Task: estimate the optB88-vdW result for Rb2KTcO4 (I-4, no. 82) (at 10 GPa).
Answer: cell volume per atom 16.4 Å³ per atom

Q: What does HSE06 give for HfTi2GaB (P4/mmm, no. 123)?
A: The ΔEf is -0.47 eV/atom.